DFT results

Task: estimate the hybrid DFT (HSE06) result for AlIn3P4 (space group Cm, No. 8) (remark: doubtful: it includes the strain energy of another functional's geometry).
Answer: ΔE_mix vs. P63mc InP and P63mc AlP 16.40 meV per atom